{"compound": "zinc-blende AlAs", "space_group": "F-43m, No. 216", "system": "P_Al", "method": "HSE", "shortest P–As separation, defect charge +2 [Å]": 2.39, "off-center displacement of P (charge state +2) [Å]": 0.02, "shortest P–As separation, defect charge +1 [Å]": 2.41, "off-center displacement of P (charge state +1) [Å]": 0.03, "shortest P–As separation, defect charge 0 [Å]": 2.43, "off-center displacement of P (charge state 0) [Å]": 0.13}